formula & system & functional & remark & C_Q (e²qQ/h) of ¹⁷O [MHz] \\
\hline
amorphous In-Ga oxide (In:Ga = 1:5) & O atom (bonded to 1 In and 3 Ga; to 1 In and 2 Ga without the defect; 2.65 Å from the defect) at interstitial H (charge -1; as a hydroxyl; nearest metals Ga at 2.6 Å, Ga at 2.7 Å, Ga at 2.8 Å, Ga at 2.9 Å and Ga at 3.0 Å) & LAK on r2SCAN geometries & such values missed their lab check; a learned potential made the glass; metals trap two of the electrons, and in HSE06 such forms are almost never as stable as charge +1; includes a lasting rearrangement of the glass & 3.32 \\